## Sr2C3 [Fdd2], (010) surface, ending in Sr over C, from the bulk band edges
r2SCAN results
E_vac − E_CBM: 0.8 eV

## La₄Si₂O₇S₃ [I4₁/amd, no. 141], vanadium-on-La substitution, 16h site at (0, 0.01, 0.34)
r2SCAN with HSE06 band edges results
remark: further charges may be stable
zero-phonon line for electron capture in charge state 0: 2.21 eV
reorganization energy for electron capture by the q = 0 defect: 0.77 eV
average phonon energy ⟨ħω⟩ for electron trapping at a defect of charge 0: 45 meV
lower-bound Huang-Rhys factor for capture of an electron by the defect with charge 0: 17.0
classical activation energy for non-radiative electron capture by a centre of charge 0: 0.68 eV
vertical emission energy for radiative electron capture by the 0 state: 1.44 eV

## Cs3SbO3 [P213], (100) surface, ending in O over Cs, SbO and O, from the bulk band edges
HSE06 results
VBM depth below vacuum: 4.9 eV

## 2H-SnS2 [P-3m1], S on Sn's site, in the growth that favours it most
r2SCAN+rVV10 with HSE06 band edges results
remark: further charges may be stable
formation energy (charge +2, Fermi level at VBM): 2.16 eV
formation energy (charge +1, Fermi level at VBM): 1.46 eV
formation energy (charge 0, Fermi level at VBM): 1.80 eV

## BiInS₂ [C2/m, no. 12], (001) facet, terminated by half a plane of In over S
r2SCAN+rVV10 results
outward relaxation of surface In atoms relative to the slab center: -1.11 Å

## magnesium oxide, H interstitial defect paired with a N-on-O substitution
HSE06 results
metastable charge-state transition level (3+/2+) referenced to the VBM: 0.12 eV
metastable charge-state transition level (3+/2+) under the CBM: 6.42 eV
metastable charge-state transition level (−/2−) referenced to the VBM: 4.55 eV
metastable charge-state transition level (−/2−) under the CBM: 1.99 eV

## α-BeCl2 [Ibam], S on Cl's site, in the growth that favours it most
r2SCAN+rVV10 with HSE06 band edges results
midgap formation energy: 1.13 eV

## (V₀.₇₅Nb₀.₂₅)₂O₅ [C2/c, no. 15], disordered solid solution
HSE06 results
energy gap E_g from the VBM to the CB valley at k ≈ (0.75, 0, −0.37): 2.98 eV
bandgap to the lowest conduction state at the zone-edge wave vector (1, 0, 0): 2.99 eV
bandgap to the lowest conduction state at the zone-edge wave vector (0.5, 0.5, 0): 3.34 eV
energy gap E_g from the VBM to the CB valley at k ≈ (0.1, 0.45, 0.04): 3.36 eV
energy gap E_g from the VBM to the CB valley at k ≈ (0, 0.55, 0): 3.37 eV

## RbInS₂ [C2/c, no. 15], (110) facet, terminated by 2 S over In
r2SCAN+rVV10 results
filled surface-state position with respect to the VB maximum: 0.79 eV
direction-averaged surface stress (tensile positive): -0.2 N/m

## BaCaSi [Pnma, no. 62], (001) facet, terminated by Ba over Si, from the bulk band edges
r2SCAN results
VBM depth below vacuum: 2.1 eV

## Ba₂In₅P₅ [Pnma, no. 62], S-on-P substitution, 4c site (0.38, 0.25, 0.51), most favorable growth conditions for this defect
r2SCAN+rVV10 with HSE06 band edges results
formation energy (charge +1, Fermi level at VBM): 0.66 eV
formation energy (charge 0, Fermi level at VBM): 1.50 eV
formation energy (charge -1, Fermi level at VBM): 2.52 eV

## HP2-silicon disulfide, antisite Si on the S sublattice, 4e Wyckoff site, (x, y, z) = (0.41, 0.14, 0.58)
r2SCAN with HSE06 band edges results
zero-phonon line for electron capture in charge state +1: 2.57 eV
reorganization energy for electron capture by the q = +1 defect: 0.61 eV
average phonon energy ⟨ħω⟩ for electron trapping at a defect of charge +1: 35 meV
lower-bound Huang-Rhys factor for capture of an electron by the defect with charge +1: 17.4
classical activation energy for non-radiative electron capture by a centre of charge +1: 1.57 eV
vertical emission energy for radiative electron capture by the +1 state: 1.96 eV

## GeSb₄S₇ [P2₁/m, no. 11], (001) facet, terminated by S over Ge, from the bulk band edges
r2SCAN+rVV10 results
E_vac − E_CBM: 4.4 eV

## NaSi [C2/c], In on Si's site, site 8f at 0.06 0.2 0.69, in the growth that favours it most
r2SCAN with HSE06 band edges results
midgap formation energy: 0.93 eV

## FePt₂Zn [P4/mmm, no. 123], (100) facet, terminated by half a plane of FeZn over 2 Pt
r2SCAN results
outward relaxation of surface Fe atoms relative to the slab center: -0.25 Å
outward relaxation of surface Zn atoms relative to the slab center: -0.07 Å

## C₁₇H₁₅CdNO₆ [C2/c, no. 15], neutral N vacancy, N-rich conditions
r2SCAN+rVV10 results
defect formation enthalpy ΔH_f: 2.3 eV

## Bi2GaO5 [C2/c], (001) surface, ending in Ga over O
r2SCAN results
outward relaxation of surface Ga atoms relative to the slab center: -0.93 Å

## zinc-blende SiGe [F-43m], interstitial F, an ordered alloy
HSE06 results
remark: F_i(+1) can rearrange into a lower defect; F_i can rearrange into a lower defect
metastable charge-state transition level (+/0) referenced to the VBM: 0.83 eV
metastable charge-state transition level (+/0) under the CBM: 0.26 eV

## ZrBi [Cmcm, no. 63], (021) facet, terminated by Bi over Zr and Zr
r2SCAN results
outward relaxation of surface Bi atoms relative to the slab center: 0.04 Å

## corundum-type indium sulfide, neutral S vacancy, S-rich conditions
r2SCAN results
defect formation enthalpy ΔH_f: 2.4 eV

## NiSc₇Br₁₂ [R-3, no. 148], (11-20) facet, terminated by Br over Br, Br and Sc, from the bulk band edges
HSE06 results
E_vac − E_CBM: 3.4 eV

## β-antimony trioxide, Cl-on-O substitution, 8e Wyckoff site, (x, y, z) = (0.15, 0.06, 0.86)
r2SCAN with HSE06 band edges results
number of singly occupied orbitals in the +1 charge state: 0.00
number of singly occupied orbitals in the 0 charge state: 1
number of singly occupied orbitals in the -1 charge state: 0.00

## PaOI₂ [R3m, no. 160]
r2SCAN+rVV10 results
magnitude of the Pa spin magnetic moment with spin-orbit coupling: 0.59 Bohr magnetons
net spin moment with SOC: 0.95 μB per formula unit

## AgCd2GaS4 [Pmn21], self-trapped hole
r2SCAN results
remark: no self-trapped carrier was found
energy gain upon self-trapping: 0.00 eV